Calculated properties

formula & system & theory & remark & thermodynamic transition level ε(+3/+1) relative to the valence band maximum of amorphous HfO2 [eV] \\
\hline
an O vacancy with added H near the interface of amorphous HfO2 on amorphous SiO2 & 5.5 Å into the amorphous HfO2 from interface 1 & TASK & one site in one model; the passivant doesn't stay bonded at the defect; the same calculation in HSE06 missed its lab check & 2.28 \\